We ran r2SCAN on Zn at the Mo(110)/TiN(111) coincidence interface with Ti-terminated TiN (minimum-energy site, areal solute density 1/0.98 nm⁻², commensurate 14:13 surface cells, θ = 0.8°, ε(TiN) = 0.2%, -2.7%) (remark: an idealized interface, with no sites tried inside the TiN) and found that its shortest Zn-Ti distance from the solute is 2.70 Å, its shortest Zn-Mo distance from the solute is 2.71 Å, its shortest Zn-N distance from the solute is 3.51 Å, its net Bader charge of the Zn solute is -0.45 e, its Hirshfeld magnetic moment on the Zn solute atom is 0.00 Bohr magnetons and its V_Voronoi of the Zn solute is 16.3 Å^3.